With r²SCAN, we obtain for Hf₆Rh₅Zn (Immm) a Fermi-level density of states of 0.74 per eV per atom.

Calculations on NbPd₄Cu₅ (P1̄) with r²SCAN yield a Fermi-level density of states of 0.46 per eV per atom.